Simulation summary

compound & system & theory & mean Si-Cl bond length [Å] & mean B-N bond length [Å] & mean B-C bond length [Å] & mean Si-C bond length [Å] & intermolecular d_min(Cl···H) [Å] & intermolecular d_min(Cl···Si) [Å] \\
\hline
solid C3H9B3Cl9N3Si3 (SMILES Cl[Si](Cl)(Cl)CB1NB(C[Si](Cl)(Cl)Cl)NB(C[Si](Cl)(Cl)Cl)N1) & molecular crystal, space group R3c, 2 formula units per primitive cell & rev-vdW-DF2 & 2.061 & 1.434 & 1.588 & 1.844 & 2.76 & 3.87 \\